DFT results

According to r2SCAN+rVV10, the reaction Ca-O + H2O → Ca-OH + H-O of one molecule with one Ca-O bond in CaMgSi2O6 with an amorphous structure (at one 2.36 Å bond picked as typical, with the attacked Ca bonded to 6 O, and the leaving O to 1 Si, 1 Mg and 1 Ca at angles of 104° and 129° to the bond, at the transition state) (remark: a learned potential made the glass; other bonds change too; the attacked bond doesn't fully break) has a Bader charge of the attacked Ca of 1.62 e, a Bader charge of the leaving O of -1.53 e, a Bader charge of the molecule's O of -1.42 e and a Bader charge of the transferred H of 0.68 e.